First-principles data

lithium hafnate (space group C2/c, No. 15), fluorine incorporated on the oxygen sublattice, site 8f at 0.23 0.42 0.51, in the growth that favours it most
functional: r²SCAN with HSE06 band edges
remark: further charges may be stable
E_f(q = +1, E_F = E_VBM): -3.98 eV
E_f(q = 0, E_F = E_VBM): 1.36 eV
E_f(q = -1, E_F = E_VBM): 7.91 eV
E_f(q = -2, E_F = E_VBM): 14.14 eV

F₂O₆P₂Pt (101̄3) surface (space group P3̄, No. 147), outermost layer F, subsurface a half-occupied layer of O, P (out of PtP₂), a half-occupied layer of O, F, O, a half-occupied layer of O, PtP (out of PtP₂), a half-occupied layer of O, F, O, O and 2 O, from the bulk band edges
functional: hybrid DFT (HSE06)
EA: 4.44 eV